Computed values

At the DFT (r2SCAN) level, SnAu3La2 (#25) shows an average Bader charge of La of 1.62 e, an average Bader charge of Au of -0.98 e and an average Bader charge of Sn of -0.32 e.

At the DFT (r2SCAN) level, Au2CaP (#8) shows a ΔEf of -0.68 eV/atom.

At the r2SCAN+rVV10 level, the 121Sb Mössbauer spectrum of PbSrCs2Sb2 (#72) shows a δ(Sb) relative to InSb of 0.21 mm/s, an electric quadrupole interaction parameter eQV_zz for antimony of 7.80 mm/s, a Vzz(Sb) of 17.8 ×10²¹ V/m² and an electric field gradient asymmetry η at the antimony nucleus of 0.97.

According to r2SCAN+rVV10, Pu3Br7Cl (#156) has a Vzz(Cl) of -2.00 ×10²¹ V/m², an electric field gradient asymmetry η at the chlorine nucleus of 0.10, an absolute value of eQV_zz/h at the chlorine nucleus of 3.96 MHz and a highest pure quadrupole resonance frequency of chlorine of 1.98 MHz.

According to DFT (r2SCAN), La3NiRh2InSn2 (Amm2) has a density of electronic states at εF of 0.70 per eV per atom.

According to r2SCAN+U shifted to the HSE06 gap, CoMn2SiO4 (Cm) has a calculated optical absorption onset relative to Eg of 0.29 eV, a lowest photon energy with direct absorption coefficient α_dir ≥ 10 μm⁻¹ of 1.89 eV, a direct contribution to the absorption coefficient at 589 nm of 23 per μm and an ideal solar conversion efficiency of a 0.5 micron thick PV cell without phonon-assisted absorption of 22.9 %.

According to DFT (r2SCAN), BaSrCN2Cl2 (#8) has an energy above the convex hull of 8 meV/atom, a cohesive energy Ec of 5.19 eV/atom and a crystal density of 3.46 g/cm^3.

At the DFT (r2SCAN) level, Zn6IrRh5 (#65) shows a colour parameter L* of 73, a CIELAB a* (+ red, − green) of -1, a b* (CIELAB color) of -4 and a C* (CIELAB color) of 4.

According to DFT (r2SCAN), Mg2RuSn (P63/mmc) has a shear modulus μ of 38.8 GPa, a Young's modulus of 102 GPa, a Poisson ratio of 0.31, a crystal density of 5.77 g/cm^3, a bulk modulus under hydrostatic loading of 86.4 GPa and a universal elastic anisotropy (AU) of 0.47.

According to DFT (r2SCAN), RuCo5Zr6 (#65) has a minimum zirconium–cobalt bond distance d_min of 2.77 Å and a minimum zirconium–ruthenium bond distance d_min of 2.79 Å.

At the r2SCAN+U level, CrCuBaF7 (#9) shows a Vzz(Ba) of -7.54 ×10²¹ V/m², an electric field gradient asymmetry η at the barium nucleus of 0.41, an absolute value of eQV_zz/h at the barium nucleus of 43.0 MHz, a highest pure quadrupole resonance frequency of barium of 22.1 MHz, a Vzz(Cu) of 27.4 ×10²¹ V/m² and an electric field gradient asymmetry η at the copper nucleus of 0.10.

According to DFT (r2SCAN), ZnLa4GeO (#63) has a Vzz(Zn) of 2.21 ×10²¹ V/m², an electric field gradient asymmetry η at the zinc nucleus of 0.01, an absolute value of eQV_zz/h at the zinc nucleus of 6.52 MHz, a highest pure quadrupole resonance frequency of zinc of 1.95 MHz, a Vzz(Ge) of -6.98 ×10²¹ V/m² and an electric field gradient asymmetry η at the germanium nucleus of 0.04.

According to DFT (r2SCAN), AlAg6Mg12 (#148) has a plasma frequency ωp of 5.69 eV, a Fermi velocity vF (rms) of 8.56 ×10⁵ m/s, a figure of merit ρ0λ of 13.9 ×10⁻¹⁶ Ω m², a minimum plasma energy ħω_p of 5.57 eV, an ωp,max of 5.92 eV and a product of resistivity and electron mean free path along the most favourable axis of 12.5 ×10⁻¹⁶ Ω m².

According to DFT (r2SCAN), RuSc6As2 (#189) has an absolute value of eQV_zz/h at the arsenic nucleus of 2.13 MHz and a highest pure quadrupole resonance frequency of arsenic of 1.13 MHz.

At the DFT (r2SCAN) level, Ga5Ag12Ca2 (#166) shows a nearest-neighbour spacing d(Ga–Ga) of 2.55 Å, a minimum silver–gallium bond distance d_min of 2.71 Å and a minimum calcium–silver bond distance d_min of 3.31 Å.

At the DFT (r2SCAN) level, Zn9Au2Ca (#141) shows an intensity reflection coefficient at 450 nm of 68 %, an intensity reflection coefficient at 550 nm of 67 %, an intensity reflection coefficient at 633 nm of 69 % and an intensity reflection coefficient at 650 nm of 70 %.